compound  system  functional  remark  q for E_VBM ≤ EF ≤ E_CBM in a-InGaZn4O7 [e]
oxygen vacancy near the a-HfO2/a-InGaZn4O7 interface  z = 1.8 Å into amorphous InGaZn4O7, with z = 0 at interface 1  DFT (r2SCAN)  one site in one model; shallow levels aren't counted; a lower structure may be missing  2